Simulation summary

NbMoC2 (P-6m2) by HSEsol (remark: doubtful: it includes the strain energy of another functional's geometry) → E − E(P-62m ordering) -17.23 meV atom⁻¹
CaIrAu (Imma) by PET-OMat-S (machine-learned potential) → E_f -0.5 eV atom⁻¹
Ga2Al2NP3 (P3m1) by r²SCAN+rVV10 (remark: doubtful: it includes the strain energy of another functional's geometry) → E_f -0.6 eV atom⁻¹
ScPS4 (P-1), -2.25% biaxial strain in the (001) plane by rev-vdW-DF2 → volume 21 Å³/atom
CoCu3Pt4 (P4/mmm) by MACE-MPA-0 (machine-learned potential) → single-crystal elastic constant C44 99.75 GPa, Poisson's ratio (Voigt–Reuss–Hill average) 0.325, longitudinal sound velocity vl (polycrystalline) 4.335 km s⁻¹, aggregate shear-wave velocity VS 2.207 km s⁻¹, θD^el 307.2 K
NaLiGe2Cl6 (R3) by PBEsol → compression modulus 9 GPa
Cs2SnPbSe6 (P1), +2% biaxial strain in the (001) plane, other dimensions held by r2SCAN (remark: doubtful) → electron effective mass m* 0.67 m_0
C18H10F2N2Te4 (P-1) by SevenNet-l3i5 (machine-learned potential) (remark: doubtful: it includes the strain energy of another functional's geometry) → E_f -0.1 eV atom⁻¹
CrPd3 (I4/mmm), at 5 GPa by r2SCAN → volume change -2.792 %
Ti6C (P-31m), on the lattice of Hf6C by LDA → calculated bandgap 0.0 eV
ordered Mg2Si0.5Ge0.5O4 (F-43m), -0.75% biaxial strain in the (001) plane by r2SCAN → volume 10 Å³/atom
Si5Ge6C (Pm), at 1.5 GPa by rMS-RPBEl → electronic density of states near the Fermi level (within about 0.4 eV) 0.057 states/eV per atom
Sn3Te2Se (R32) by HSE06 → electronic density of states near the Fermi level (within about 0.2 eV) 0.286 states/eV per atom
Sc6AlN7 (I4/mmm), at 6 GPa by PBEsol → volume 11 Å³/atom
ordered Hf0.5Ti2.5Fe2Cu (I4/mmm) by PBEsol → electronic density of states near the Fermi level (within about 0.4 eV) 0.818 states/eV per atom
HCdOF (Pmn21) by QSGW → calculated direct band gap 5.828 eV
BiAsO4 (I41/amd), on the lattice of BiTaO4 by PBEsol → median of the optical transition energies 5.920 eV
CBrN (I4mm) by r²SCAN+D3(BJ) → electron effective mass m* 0.74 m_0
Ga2InPAs2 (Imm2) by HSE06 → calculated direct band gap 1.322 eV
cubic CsPbBr3 (Pm-3m) by TPSS (remark: doubtful: it includes the strain energy of another functional's geometry) → E_f -1.4 eV atom⁻¹
Ga3PBi2 (P4/mmm) by SCAN → electronic density of states near the Fermi level (within about 0.2 eV) 0.422 states/eV per atom
Sr2FeIr4Ge3 (P-4m2) by v2-sregTM → calculated bandgap 0.0 eV
Nb2CoNiSi2 (R-3m) by PBEsol → lowest zone-centre optic mode frequency (negative when imaginary) 100.2 cm-1
Nb2Ru3Sn2 (R3m) by WC (remark: doubtful: it includes the strain energy of another functional's geometry) → E_f -0.3 eV atom⁻¹